DFT results

Ca2 Ni1 P3 Zn2 (P6₃/mmc, no. 194) by DFT (r2SCAN) → shear modulus G 50 GPa, Young's modulus (Y) 124 GPa
W5MnIr6 (Pmm2) by DFT (r2SCAN) → shear modulus G 171 GPa, Young's modulus (Y) 436 GPa
Co4 H1 (Pm-3m, no. 221) by DFT (r2SCAN) → shear modulus G 115 GPa, Young's modulus (Y) 291 GPa
B22 Ir2 Os3 V9 (P-6m2, no. 187) by DFT (r2SCAN) → shear modulus G 216 GPa, Young's modulus (Y) 523 GPa
Al1 As7 Ga6 (R3m, no. 160) by DFT (r2SCAN) → shear modulus G 47 GPa, Young's modulus (Y) 117 GPa
V3O5 (Cc) by r2SCAN+U → shear modulus G 93 GPa, Young's modulus (Y) 243 GPa
Ti2CoB6 (Pmma) by DFT (r2SCAN) → shear modulus G 192 GPa, Young's modulus (Y) 463 GPa
As1 Co1 Mn1 (Pnma, no. 62) by DFT (r2SCAN) → shear modulus G 67 GPa, Young's modulus (Y) 161 GPa
GeSb4S4 (P-3m1) by r2SCAN+rVV10 → shear modulus G 18 GPa, Young's modulus (Y) 45 GPa
Y3Fe5O12 (Ia-3d) by r2SCAN+U → shear modulus G 77 GPa, Young's modulus (Y) 199 GPa [lab value: shear modulus 77.4 GPa (garnet, 298 K, Hill average of single-crystal stiffnesses), Young's modulus 201.7 GPa (garnet, 296 K, Hill average of single-crystal stiffnesses)]
NiBeB (Pnma) by DFT (r2SCAN) → shear modulus G 98 GPa, Young's modulus (Y) 256 GPa
magnesium scandium sulfide (C2/m, no. 12) by DFT (r2SCAN) → shear modulus G 37 GPa, Young's modulus (Y) 94 GPa
O20 Sr1 Ti11 (P-1, no. 2) by r2SCAN+U → shear modulus G 77 GPa, Young's modulus (Y) 197 GPa
Cs3 I1 O1 (Pm-3m, no. 221) by DFT (r2SCAN) → shear modulus G 9 GPa, Young's modulus (Y) 24 GPa
Cr5 Te6 (P-31m, no. 162) by DFT (r2SCAN) → shear modulus G 27 GPa, Young's modulus (Y) 70 GPa
La5Cu4GaAl15 (I4mm) by DFT (r2SCAN) → shear modulus G 55 GPa, Young's modulus (Y) 136 GPa
B3 Cs1 F12 Mg1 (R-3, no. 148) by DFT (r2SCAN) → shear modulus G 7 GPa, Young's modulus (Y) 19 GPa
Li1 Mg1 N12 Ni2 Ti8 (C2/m, no. 12) by DFT (r2SCAN) → shear modulus G 89 GPa, Young's modulus (Y) 235 GPa
chromic fluoride (P2₁/c, no. 14) by r2SCAN+U → shear modulus G 46 GPa, Young's modulus (Y) 100 GPa
TaRu16Si15 (P4/mmm) by DFT (r2SCAN) → shear modulus G 108 GPa, Young's modulus (Y) 287 GPa
Sc5 Sn3 (P6₃/mcm, no. 193) by DFT (r2SCAN) → shear modulus G 56 GPa, Young's modulus (Y) 135 GPa
Mn2ZnAl (P4/mmm) by DFT (r2SCAN) → shear modulus G 61 GPa, Young's modulus (Y) 151 GPa
diiron triselenide (R-3c, no. 167) by DFT (r2SCAN) → shear modulus G 32 GPa, Young's modulus (Y) 83 GPa
Be7 C2 N2 (Fd-3m, no. 227) by r2SCAN+rVV10 → shear modulus G 229 GPa, Young's modulus (Y) 507 GPa